{"compound": "oxygen vacancy near the interface of silicon (001) with Si4O5N2", "system": "4.7 Å into the amorphous Si4O5N2 from interface 1, total charge 0, reaction: among the atoms of Si-Si + HF, a step that breaks F-H and forms Si-H and Si-F", "method": "r2SCAN+rVV10", "remark": "one path at one site in one model; may include a change elsewhere in the stack; the products have a lower arrangement; not checked against measurements", "relative energy of the final state (zero: separated neutral site and HF gas molecule) [eV]": -3.93}